DFT results

Q: What does PBEsol give for the (0001) surface of Ag3Zn3In (P63/m) (7.0 Å film) (remark: doubtful)?
A: The DOS within ~0.2 eV of E_F is 0.319 states/eV per atom.

Q: What does HSE06 give for a (101)-oriented surface of Hf3Ge2 (P4/mbm) (thickness t = 9.7 Å)?
A: The DOS within ~0.2 eV of E_F is 0.560 states/eV per atom.

Task: estimate the r2SCAN result for the (001) surface of CoCu2Al8 (C2/m) (9.9 Å film).
Answer: DOS within ~0.2 eV of E_F 0.254 states/eV per atom

Task: estimate the r2SCAN+SOC result for a (111)-oriented surface of YbPb3 (Pm-3m) (thickness t = 11.1 Å) (remark: doubtful).
Answer: DOS within ~0.2 eV of E_F 2.381 states/eV per atom

Q: What does PBEsol give for a (10-10) film of Ti6SnSb2 (about 12 Å thick (on the ordered crystal's own axes), with Ta for the outermost Ti)?
A: The DOS within ~0.2 eV of E_F is 0.917 states/eV per atom.

Task: estimate the r2SCAN result for Ti4Ni2P3 (Amm2).
Answer: DOS within ~0.2 eV of E_F 0.514 states/eV per atom

Q: What does r2SCAN give for a (110)-oriented surface of NbMo2Pt (Ama2) (thickness t = 6.1 Å)?
A: The DOS within ~0.2 eV of E_F is 0.915 states/eV per atom.

Task: estimate the PBEsol result for a (100)-oriented surface of ordered Zr0.25Ti0.75N (I4/mmm) (thickness t = 10.8 Å).
Answer: DOS within ~0.2 eV of E_F 0.412 states/eV per atom

Task: estimate the LDA result for a (10-11) film of Ta5Nb2Ni6 (about 8 Å thick (on the ordered crystal's own axes), with Mo for the outermost Nb).
Answer: DOS within ~0.2 eV of E_F 1.076 states/eV per atom

Task: estimate the r2SCAN+SOC result for ordered Hf0.75Ti0.25P (P3m1).
Answer: DOS within ~0.2 eV of E_F 0.285 states/eV per atom

Task: estimate the HSE06 result for a (100)-oriented surface of Ni6SnTe2 (I4mm) (thickness t = 3.7 Å).
Answer: DOS within ~0.2 eV of E_F 0.458 states/eV per atom

Task: estimate the BLYP result for the (100) surface of V2O3 (C2/m) (19.9 Å film).
Answer: DOS within ~0.2 eV of E_F 0.606 states/eV per atom

Q: What does WC give for the (100) surface of PtAu (Cmmm) (9.7 Å film) (remark: doubtful)?
A: The DOS within ~0.2 eV of E_F is 0.762 states/eV per atom.

Task: estimate the vdW-DF2 result for the (11-20) surface of NbV2C2 (R-3m) (10.5 Å film).
Answer: DOS within ~0.2 eV of E_F 0.647 states/eV per atom

Q: What does PBEsol give for a (001)-oriented surface of LaIrAl2 (Cmcm) (thickness t = 3.7 Å)?
A: The DOS within ~0.2 eV of E_F is 1.083 states/eV per atom.

Q: What does HISS give for a (100)-oriented surface of YNbAsO (P4/nmm) (thickness t = 9.8 Å)?
A: The DOS within ~0.2 eV of E_F is 0.323 states/eV per atom.